{"compound": "Cr(110)/monolayer PtS2 contact", "method": "r²SCAN+rVV10", "remark": "the sheet didn't stay whole", "unrelaxed work of adhesion [J m⁻²]": 2.62, "interfacial spacing [Å]": 1.99, "contact work function [eV]": 4.94, "ΔE_vac on adding the sheet [eV]": 0.491}
{"compound": "orthorhombic Li2Sr3Sn2", "space_group": "Immm, orthorhombic", "method": "r2SCAN meta-GGA", "remark": "the magnetic order is undecided", "magnetic moment [μ_B/atom]": 0.1}